DFT results

r2SCAN+rVV10 predicts that NO on the (0001) face of hydroxylated hexagonal La₂O₃ with 10.0 OH/nm² (coverage 0.83 per nm², intact) (remark: one of several forms of this termination; the surface is metastable, as it has a lower form) has a Bader charge on the adsorbate (net, positive for electron loss) of -0.11 e, a vacuum-level change caused by the adsorbate of 0.14 eV and a modulus of the adsorbate's Hirshfeld-projected spin magnetic moment of 0.95 μB. optB88-vdW//rev-vdW-DF2 predicts that bond cleavage in Ta(NH₃)Br₅* yielding Ta(NH₃)Br₄* + Br* on ε-TaN(101̄1) terminated by N atoms (remark: the same calculation in rev-vdW-DF2 missed its lab check; the saddle is mainly another motion than the bond's breaking) has an intrinsic activation energy of the surface step, from the adsorbed reactant of 0.06 eV. ωB97M-V//ωB97X-D3(BJ) predicts that the gas-phase dissociation BMe2I → BMeI + CH3 (remark: not checked against measurements) has a dissociation energy at 0 K of 4.53 eV. r2SCAN+rVV10 gives Sn adatom on free-standing 1L 1H-WSe₂ with a V_W + 3V_Se defect complex of adjacent sites, cut from the upper face (at the transition state for passing through) a deformation energy of the sheet of 1.91 eV. r2SCAN meta-GGA gives an O atom (bonded to 4 Zn; 3.44 Å from the defect) at interstitial H (charge -1; as H on metal; nearest metals Zn at 1.6 Å, Zn at 1.9 Å, Zn at 2.6 Å, Ga at 2.8 Å and Zn at 3.2 Å) in amorphous phase of In-Ga-Zn-O with 1:1:2 cation stoichiometry (remark: not checked against measurements; a learned potential made the glass; usually not the lowest form at this charge; without the cell's charged background, about 0.2 eV higher per unit of positive charge; with the core hole its sign may differ) an initial-state O 1s core-level shift (CLS) from the mean O binding energy in the defect-free film of 0.23 eV and an initial-state oxygen 1s core-electron binding energy minus that of the same atom without the defect of -0.03 eV. r2SCAN-D4//PBE0-D3(BJ) predicts that the gas-phase reaction BH2Et → BH3 + C2H4 (remark: not checked against measurements) has a reaction enthalpy change, ΔH_rxn (298 K) of 150.2 kJ mol⁻¹. transition-state theory on rev-vdW-DF2//r2SCAN+rVV10 predicts that bis(cyclopentadienyl)ruthenium adsorbed on bare Mo(110) (1.12 nm² cell) (remark: this method missed its lab check on desorption; crowded by its periodic images; the adsorbed molecule has a nearly broken bond) has an activation energy for molecular desorption from the Arrhenius equation at 250 °C of 3.70 eV, a log10(k_des/s⁻¹) for molecular desorption at 150 °C of -26.9, a log10(k_des/s⁻¹) for molecular desorption at 250 °C of -18.5, a log10(k_des/s⁻¹) for molecular desorption at 350 °C of -12.8 and a log10(k_des/s⁻¹) for molecular desorption at 450 °C of -8.7. r2SCAN meta-GGA gives B on Mg's site next to B on Mg's site in MgO (Fm-3m) (in its lowest form at each charge) (remark: not checked against measurements) an Ω_rel at q = 0 of 2.9 Å3, a minimum dE_f/dε over defect orientations for biaxial tensile strain in the (001) plane, charge state 0 of -48 meV/%, a maximum dE_f/dε over defect orientations for biaxial tensile strain in the (001) plane, charge state 0 of -38 meV/%, a minimum ∂E_form/∂ε over orientations, uniaxial tension along [110] with lateral relaxation, charge state 0 of -120 meV/% and a highest slope of formation energy vs. tensile strain among defect orientations, uniaxial stress along [110], charge 0 of 84 meV/%. RPBE//rev-vdW-DF2 predicts that the reaction Rh(acac)(cod)* + O* → Rh(cod)* + CH3C(O)2CHC(CH3)O* on Rh(211) (acac: acetylacetonate, cod: 1,5-cyclooctadiene) (remark: a lower path, on which other bonds change too, may exist; only an estimate, as no saddle converged) has an activation barrier with respect to the separately adsorbed reactants of 2.06 eV. LAK on r2SCAN geometries gives a Zn atom (bonded to 4 O; 1.87 Å from the defect) at an O vacancy (charge +2; the missing O was bonded to 2 Ga and 1 Zn; nearest metals Ga at 1.9 Å, Zn at 1.9 Å, Ga at 2.0 Å, Zn at 3.2 Å and Zn at 3.3 Å) in a-InGaZnO₄ (cooling rate 3 K/ps) (remark: such values missed their lab check; a learned potential made the glass) a ⁶⁷Zn C_Q of 19.8 MHz. a collision-limit estimate on ωB97M(2)//PBE0-D3(BJ) predicts that the gas-phase reaction Hf(MeCp)Br3 → Hf(MeCp)Br2 + Br (remark: not checked against measurements) has a maximum possible log10 k∞ at 200 °C, k∞ in s⁻¹ of -29.4, a maximum possible log10 k∞ at 300 °C, k∞ in s⁻¹ of -21.3 and a maximum possible log10 k∞ at 400 °C, k∞ in s⁻¹ of -15.6. ωB97M-V/SMD//B3LYP-D4 predicts that the second transition state in the aqueous cleavage of the Si-C bond of SiF3-CH3 (a cluster model of a low-k organosilicate) by acid hydrolysis with H3O⁺ (6 further explicit waters, etchant at 1 mol/L, associative path; at this point: Si-C breaks and H transfer) has a Si–C(leaving group) Wiberg bond index of 0.43, a partial charge on the central Si from IAO population analysis of 1.99 e and a partial charge on the leaving carbon from intrinsic atomic orbital analysis of -0.87 e. rev-vdW-DF2 gives CH₃F/TaSi₂(101̄2) (Si-terminated) (remark: this method missed its lab check on binding energies) an adsorption free energy in the harmonic approximation at 200 °C and 10 Pa of 0.74 eV, an adsorption free energy in the harmonic approximation at 300 °C and 10 Pa of 0.93 eV and an adsorption free energy in the harmonic approximation at 400 °C and 10 Pa of 1.11 eV. transition-state theory on r2SCAN+rVV10 gives the reaction O-H* + Ta(NMe2)5 → O-Ta(NMe2)4* + HNMe2 (Ta(NMe2)5 = pentakis(dimethylamido)tantalum) on amorphous Al₂O₃ film surface with an areal OH density of 7.2/nm² (1.11 nm² cell, gas at 10 Pa) (remark: not checked against measurements; one patch of a glass that a learned potential made; other bonds change too; the slab has a lower form) an Arrhenius desorption energy E_des of the gaseous product, T = 250 °C of 0.77 eV, a log10(A_des / s⁻¹) for the gaseous product at 250 °C of 18.3 and a log10 of the rate coefficient for desorption of the gaseous product in s⁻¹ at 250 °C of 11.0. transition-state theory on r2SCAN+rVV10 with PBEsol's prefactor predicts that a single ruthenium atom on the (110) face of iridium (remark: this method missed its lab check on barriers; functionals disagree on its spin; the slab's magnetism may be an artefact) has a surface-diffusion hop rate per path, second-lowest-barrier direction, 25 °C of 1.9e-16 s⁻¹, a surface-diffusion hop rate per path, second-lowest-barrier direction, 100 °C of 7.5e-11 s⁻¹, a surface-diffusion hop rate per path, second-lowest-barrier direction, 250 °C of 0.00017 s⁻¹ and a surface-diffusion hop rate per path, second-lowest-barrier direction, 400 °C of 0.59 s⁻¹. DD-PBE0 gives one F atom replacing one O atom in amorphous In-Ga-Zn oxide (In:Ga:Zn atomic ratio 1:3:6) (at an O site originally bonded to Ga at 1.82 Å, Zn at 1.87 Å, Zn at 1.94 Å) (remark: a learned potential made the glass; not checked against measurements; one site in one model) a (+1/−1) thermodynamic transition level below the conduction band edge of -0.22 eV.